{"compound": "adsorbate-free W(100)", "system": "one impact of a neutral 15 eV He atom, 0° off-normal, 0 K slab, initial line of flight 1.18 Å from W in the top layer and 1.37 Å from W at z = 1.5 Å, depth z positive into the slab from the outermost host atom", "method": "r2SCAN molecular dynamics", "remark": "one trajectory, not a mean", "kinetic energy of the slab (at 436.4 fs) [eV]": 2.27}
{"compound": "a-InZnO (In:Zn = 5:1)", "system": "In atom (with a share of the trapped electrons; neighbours O at 2.13, 2.27, 2.31, 2.34 and 2.49 Å; nearest metal Zn at 2.78 Å; 1.79 Å from the defect) at an O vacancy with one H 2.3 Å away (charge -1; as H on metal; the missing O was bonded to 1 In and 2 Zn; the metals nearest to the vacant site are Zn at 1.5 Å, Zn at 1.6 Å, In at 1.8 Å, In at 3.0 Å and In at 3.7 Å)", "method": "r2SCAN", "remark": "a learned potential made the glass; it may ionize in a larger cell; metals trap two of the electrons, and in HSE06 such forms are almost never as stable as charge +1", "gain of s electrons in the atom's sphere (relative to the same atom without the defect)": 0.12}
{"compound": "rearranged bare C54-TiSi2(001) carrying 5.1 adsorbed Br per nm²", "system": "surface area of 1.57 nm² per cell", "method": "r2SCAN+rVV10", "remark": "a rebuilt layer, which a real surface needn't reach; from a provisional projection", "mean ICOHP of the intact back bonds to Si, Ti before the modification (surface Ti bonded to 1 Br of the added atoms) [eV]": -1.90, "mean ICOHP of the intact back bonds to Si, Ti after the modification (surface Ti bonded to 1 Br of the added atoms) [eV]": -1.47}
{"compound": "cubic CdS", "space_group": "No. 216", "system": "palladium interstitial (Pd_i)", "method": "HSE06", "remark": "a lower state may be missing; this method missed its lab check on levels", "emission width at 300 K (electron capture at charge +1) [eV]": 0.36}
{"compound": "a-InZnO (In:Zn = 2:1)", "system": "O atom (neighbours Zn at 1.90 Å (which has 4 O), Zn at 2.08 Å (4 O), In at 2.17 Å (5 O), In at 2.47 Å (5 O); 2.8 Å from the defect) at interstitial H (charge -1; as H on metal; nearest metals In at 1.9 Å, In at 2.0 Å, Zn at 2.9 Å, In at 3.1 Å and In at 3.1 Å)", "method": "r2SCAN", "remark": "not checked against measurements; a learned potential made the glass; usually not the lowest form at this charge; without the cell's charged background, about 0.2 eV higher per unit of positive charge; with the core hole its sign may differ", "initial-state O 1s binding-energy shift (relative to its element's mean in the defect-free film) [eV]": -0.64, "initial-state O 1s binding-energy shift (relative to the same atom without the defect) [eV]": -0.55}
{"compound": "prereaction adduct in the vapor-phase silylation CuI + SiH2Cl2 → Cu(SiHCl2) + HI", "system": "calculated as a singlet", "method": "PBE0-D3(BJ)//ωB97X-D3(BJ)", "remark": "not checked against measurements", "enthalpy at 298 K relative to the separated reactants [kJ/mol]": -78.0}
{"compound": "Cd(OH)(H2O)2–TeH + H2O (aqueous Cd–Te cleavage, CdTe cluster model)", "system": "hydrolysis in pure water, 3 additional explicit water molecules", "method": "ωB97M-V/SMD//B3LYP-D4", "remark": "this method missed its lab check; a structure keeps a stray imaginary mode; includes the metal's uptake of water; the metal may hold too few waters", "Gibbs energy of the reactant complex relative to the separated reactants (25 °C) [kJ/mol]": -4.1, "Gibbs energy of the transition state relative to the separated reactants (Cd-Te breaks, 25 °C) [kJ/mol]": 54.2, "Gibbs energy of the product complex relative to the separated reactants (25 °C) [kJ/mol]": 44.4}
{"compound": "cubic ZnS", "system": "nickel interstitial (Ni_i)", "method": "HSE06", "remark": "a lower state may be missing; a further charge may be stable; this method missed its lab check", "highest stable charge [e]": 2, "lowest stable charge [e]": 0.00}
{"compound": "tetragonal SrTiO3", "system": "technetium replacing titanium (TcTi), total spin moment of 0 μB in the +3 charge state and 1 μB in the +2 charge state", "method": "HSE06", "remark": "depends on the cell's size; may include a distortion of the host itself; such energies were too low in their lab check", "vertical emission energy if radiative (electron capture at charge +3) [eV]": 1.28, "vertical photoionization energy (electron release from charge +2) [eV]": 3.08, "vertical emission energy if radiative (hole capture at charge +2) [eV]": 0.28, "vertical photoionization energy (hole release from charge +3) [eV]": 2.07}
{"compound": "orthorhombic HfO2", "space_group": "No. 29", "system": "yttrium–fluorine complex (YHf–FO), charge +1, spin 1/2, on the O site with 3 Hf at a mean 2.10 Å, about C1 symmetry, nucleus: Hf with 7 O at 2.09 to 2.23 Å, 2.12 Å from the atom with the most spin", "method": "DD-PBE0 on HSE06 geometries", "remark": "the electron may be partly the host's own; the isotropic part lacks core polarization", "isotropic ¹⁷⁷Hf hyperfine coupling a [MHz]": -18.0, "axial ¹⁷⁷Hf hyperfine coupling b (A∥ = a + 2b) [MHz]": -0.61}
{"compound": "S diffusion along the coherent interface of Cu(111) with two sheets of h-BN", "system": "1:1 surface unit cells, twist angle 0°, in-plane strain in BN of 0.7% and 0.7%", "method": "r2SCAN+rVV10", "remark": "the same calculation in r2SCAN missed its lab check; an idealized interface", "activation energy including any defect formation (along [-101]) [eV]": 1.11, "activation energy including any defect formation (along [1-21]) [eV]": 1.11, "activation energy in the easiest direction minus the bulk's [eV]": -0.48, "activation energy in the easiest direction minus the bulk's, plus the segregation energy [eV]": -2.01}
{"compound": "interstitial O near the interface of amorphous SiO2 on amorphous InGaZnO4 (model 2)", "system": "1.1 Å into the amorphous SiO2 from interface 2, bonded to 1 In + 1 O at charge +1, bonded to 3 In at charge -2, Fermi level at the VBM of amorphous InGaZnO4, against O2 molecules", "method": "HISS", "remark": "one site in one model; includes a wider rearrangement of the stack; the defect moves or rebonds away from this site; not checked against measurements", "formation energy (charge -2) [eV]": 5.70}
{"compound": "NH2/NH-terminated β-Si3N4(0001) (6.0 NH2/nm², 6.0 NH/nm²)", "system": "etch step (*N)SiF3 + H2S(g) → *NH + SiF3(SH)(g) (H2S breaking the last Si-N back bond; once the site has reacted with 2 HF; the site also has a dative bond), simulation cell of 1.50 nm²", "method": "RPBE//r2SCAN+rVV10", "remark": "not checked against measurements; the reference surface relaxed to a lower form", "adsorption energy before reaction (negative if bound) [eV]": 0.03}
{"compound": "ruthenium(0001) carrying a quarter monolayer of oxygen in hcp hollows, (2×2)", "system": "band of the bend of CH bonded to two C and Pt (the 4th highest in wavenumber of 5 such; 3 modes per cell) at the reacting site after the step Pt(MeCp)Me3 → C9H15Pt* + H* (Pt(MeCp)Me3 dissociates at a C-H bond of the ring's methyl), in-plane cell area of 1.0 nm²", "method": "PBEsol", "remark": "such values missed their lab check in r2SCAN+rVV10; the product may have lower forms", "harmonic wavenumber (intensity-weighted mean) [cm-1]": 876}
{"compound": "diamond cubic Si", "system": "selenium–platinum complex (SeSi–PtSi), total spin moment of 1 μB in the +1 charge state and 2 μB in the 0 charge state", "method": "HISS", "remark": "the spin is unsure; this method missed its lab check", "transition level above valence band (+1/0) [eV]": 0.86, "transition level below conduction band (+1/0) [eV]": 0.56}
{"compound": "2H-WSe2", "space_group": "No. 194", "system": "hydrogen–molybdenum complex (H_i–Mo_W), 2H structure, lattice parameters fixed at measured values, net charge +1", "method": "r2SCAN", "remark": "such values missed their lab check, which had only other elements", "initial-state W 4f binding-energy shift from the perfect crystal (one atom 0.9 Å from the defect's centre) [eV]": 0.70, "initial-state Se 3d binding-energy shift from the perfect crystal (mean over 2 atoms 2.3 Å from the defect's centre, the lower in value of 2 sorts there) [eV]": 0.41, "initial-state Se 3d binding-energy shift from the perfect crystal (mean over 2 atoms 2.3 Å from the defect's centre, the higher in value of 2 sorts there) [eV]": 0.50, "initial-state Se 3d binding-energy shift from the perfect crystal (mean over 2 atoms 3.3 Å from the defect's centre, the lower in value of 2 sorts there) [eV]": 0.31, "initial-state Se 3d binding-energy shift from the perfect crystal (mean over 2 atoms 3.3 Å from the defect's centre, the higher in value of 2 sorts there) [eV]": 0.49, "initial-state W 4f binding-energy shift from the perfect crystal (one atom 3.4 Å from the defect's centre) [eV]": 0.69}
{"compound": "aqueous cleavage of the Ti-N bond of Ti(NH2)3-NHTi(NH2)3 (a cluster model of a nitrogen-rich nitride of Ti) by HF with H3O⁺", "system": "3 additional explicit water molecules, 1 M preassociated etchant, incoming ligand binds to the metal first", "method": "r2SCAN-D4/SMD//B3LYP-D4", "remark": "this method missed its lab check; the metal has fewer neighbors than in many solids, so may react far more easily than its film; the metal may hold too few waters; ωB97M-V's barriers on metals are below measured ones; forms with a further bridge, which can be much lower, were left out", "Gibbs energy barrier at 25 °C (largest rise from the reactants or any minimum reached first) [kJ/mol]": 43.6, "log10 of the Eyring rate per bond in s⁻¹ (25 °C, 1 mol/L of preassociated etchant)": 5.2}
{"compound": "Si–Si bond cleavage by water in the Si cluster model SiH(SiH3)2-SiH3 in the aqueous phase", "system": "in neat water with 2 additional explicit waters, direct route without adduct formation", "method": "LC-ωPBE-D3(BJ)/SMD//B3LYP-D4", "remark": "this method missed its lab check", "Gibbs energy barrier at 25 °C (largest rise from the reactants or any minimum reached first) [kJ/mol]": 166.1, "log10 of the Eyring rate per bond in s⁻¹ (25 °C, in pure water)": -16.3}
{"compound": "zinc-blende SiC", "system": "gold replacing silicon (AuSi), 3C polytype, charge 0, spin 3/2, about Td symmetry, nucleus: Si with 4 C at 1.88 to 1.89 Å, 5.34 Å from the atom with the most spin, mean of 12 alike", "method": "HSE06", "remark": "the isotropic part lacks core polarization", "isotropic ²⁹Si hyperfine coupling a [MHz]": 0.67, "axial ²⁹Si hyperfine coupling b (A∥ = a + 2b) [MHz]": -0.12}
{"compound": "amorphous phase of InGaZnO4 (3 K/ps quench)", "system": "O atom (bonded to 1 In, 1 Ga and 1 Zn; 3.53 Å from the defect) at interstitial H (charge -1; as a hydroxyl; nearest metals Ga at 2.4 Å, Zn at 2.4 Å, In at 2.5 Å, In at 2.8 Å and Ga at 3.3 Å)", "method": "r2SCAN", "remark": "not checked against measurements; a learned potential made the glass; it may ionize in a larger cell; metals trap two of the electrons, and in HSE06 such forms are almost never as stable as charge +1; includes a lasting rearrangement of the glass; without the cell's charged background, about 0.2 eV higher per unit of positive charge; with the core hole its sign may differ", "initial-state O 1s binding-energy shift (relative to its element's mean in the defect-free film) [eV]": -0.45, "initial-state O 1s binding-energy shift (relative to the same atom without the defect) [eV]": 0.03}
{"compound": "amorphous In-Ga-Zn oxide (In:Ga:Zn = 2:1:1)", "system": "O atom (neighbours Ga at 1.89 Å (which has 4 O), In at 2.09 Å (5 O), In at 2.11 Å (5 O)), defect-free, quenched sample 6, 1 eV broadening, energy scale calibrated to ZnO's measured peak", "method": "r2SCAN with a full core hole", "remark": "such values missed their lab check; a learned potential made the glass", "onset of the O K-edge absorption (where the cross-section reaches 0.25 Mb) [eV]": 531.82, "centroid of the O K-edge absorption (over 528 to 548 eV) [eV]": 538.55, "peak energy of the O K-edge absorption (1st of 2 peaks) [eV]": 533.0, "peak energy of the O K-edge absorption (2nd of 2 peaks) [eV]": 537.9}
{"compound": "GeSe (amorphous)", "system": "reaction Ge-Ge + HCl → Ge-Cl + H-Ge of one molecule with one Ge-Ge bond, at a 2.47 Å bond chosen as representative, where the Ge under attack is bound to 2 Se and 2 Ge and the departing Ge to 2 Se and 2 Ge, the latter's back bonds at 91°, 102° and 151° to the bond", "method": "PBE0-D3(BJ) on r2SCAN+rVV10 geometries", "remark": "not checked against measurements; a learned potential made the glass", "energy of the molecule beside the bond before it reacts (relative to the free gas and the empty glass) [eV]": -0.40}
{"compound": "gaseous TiPh(OMe)3⁻", "system": "doublet, anion of: trimethoxo(phenyl)titanium", "method": "ωB97X-D3(BJ)", "lowest Hirshfeld spin population on one methoxo ligand": 0.01, "highest Hirshfeld spin population on one methoxo ligand": 0.04}
{"compound": "rock-salt MgO", "system": "vacancy–boron complex (VO–BMg), charge 0, spin 1/2, about Cs symmetry, nucleus: Mg with 5 O at 2.04 to 2.11 Å, 3.9 Å from the atom with the most spin", "method": "HSE06", "remark": "the isotropic part lacks core polarization", "principal ²⁵Mg hyperfine value (smallest in size) [MHz]": -24.1, "principal ²⁵Mg hyperfine value (middle in size) [MHz]": -24.1, "principal ²⁵Mg hyperfine value (largest in size) [MHz]": -28.9}
{"compound": "In_Hf defect near the interface between amorphous HfO2 and the amorphous In2O3 beneath it", "system": "within a-HfO2, 1.3 Å beyond interface 1, first shell of 6 O", "method": "HISS", "remark": "one site in one model; a metastable level in HSE06; involves a charge at which the stack's own anions bond to each other; not converged with the cell's size; the same calculation in HSE06 missed its lab check", "transition level above valence band of amorphous In2O3 (+1/0) [eV]": 2.65}
{"compound": "amorphous Ga-Zn oxide (Ga:Zn = 1:1)", "system": "Zn atom (bonded to 3 O; to 4 O without the defect; 1.69 Å from the defect) at an O vacancy with one H 2.4 Å away (charge -1; as H on metal; the missing O was bonded to 1 Ga and 2 Zn; the metals nearest to the vacant site are Ga at 1.4 Å, Zn at 1.6 Å, Zn at 1.7 Å, Ga at 3.3 Å and Ga at 3.4 Å)", "method": "r2SCAN", "remark": "such values missed their lab check; a learned potential made the glass; metals trap two of the electrons", "quadrupole coupling C_Q of ⁶⁷Zn [MHz]": -18.4, "field-gradient asymmetry η": 0.64}
{"compound": "Si0.25Ge0.75(001)(2×1) with chemisorbed H on all spectator sites", "system": "band of the symmetric stretch of H bonded to B and Si (mixed with the antisymmetric stretch of H bonded to B and Si; one mode per cell) at the reacting site after the step B2H6(g) → BH3* + BH3(g) (at the two atoms of one dimer (bare Si and bare Si)), in-plane cell area of 2.5 nm²", "method": "PBEsol", "remark": "not checked against measurements; the product may have lower forms; rough, from few k-points", "infrared intensity (per cell, summed over both in-plane directions) [km/mol]": 190}
{"compound": "gas-phase ion-pair formation e⁻ + SiCl2(OtBu) → SiCl2⁻ + OtBu⁺ (rearranged) + e⁻", "method": "CCSD(T)//ωB97X-D3(BJ)", "remark": "not checked against measurements", "thermochemical threshold energy at 0 K [eV]": 7.93}
{"compound": "bare Cu(100) slab", "system": "Mo atom (bonded to 6 C) of intact adsorbed Mo(CO)6, coverage = 0.99/nm2", "method": "r2SCAN on r2SCAN+rVV10 geometries", "remark": "at best metastable, as a reacted form is lower", "Bader charge of Mo (ground state) [e]": 1.33, "Bader charge of Mo (with the core hole, counting its charge) [e]": 1.00, "adsorbate's gain of Bader electrons with the core hole (which overstates the charge transfer)": 0.94}
{"compound": "alpha-cristobalite SiO2 (101) surface carrying 4.9 × 10¹⁴ single silanols/cm²", "system": "band of the O-H stretch of OH bonded to Si (one mode per cell) at the reacting site before the step O-SiMe3* + Sn(NMe2)4 → O-Sn(NMe2)3* + SiMe3(NMe2) (earlier: SiMe3(NMe2) binds at O-H and loses NMe2 as HNMe2), in-plane cell area of 1.6 nm²", "method": "rev-vdW-DF2", "remark": "not checked against measurements", "infrared intensity (per cell, field normal to the surface) [km/mol]": 27}
{"compound": "additional C atom in a-Ti35Si22N43", "system": "single supercell, highest saddle of the minimax percolating path, d(Si) = 1.77 Å, d(Ti) = 1.94, 1.98 Å, ZPE-uncorrected", "method": "PBEsol on rescaled r2SCAN geometries", "remark": "not checked against measurements; a most stable site has a host atom moved to another place, and a lower one may have been missed; for H in metallic glasses such barriers are mostly above the measured ones; a learned potential made the glass", "activation energy of diffusion [eV]": 3.29}
{"compound": "zinc-blende InP", "system": "strontium replacing indium (SrIn), 1×10²⁰ cm⁻³ of defects in the -1 charge state, neglecting phonon-carrier scattering", "method": "PBEsol (partly with r2SCAN force constants) + T-matrix and Boltzmann transport", "remark": "the same calculation in r2SCAN missed its lab check on dopants that give free carriers; the defect's scattering is probably a little low", "mean phonon-defect scattering rate from the force-constant change alone (0.5 THz) [ns⁻¹]": 0.48, "mean phonon-defect scattering rate from the force-constant change alone (1 THz) [ns⁻¹]": 200, "mean phonon-defect scattering rate from the force-constant change alone (1.5 THz) [ns⁻¹]": 77, "mean phonon-defect scattering rate from the force-constant change alone (2 THz) [ns⁻¹]": 54, "mean phonon-defect scattering rate from the force-constant change alone (3 THz) [ns⁻¹]": 3.3}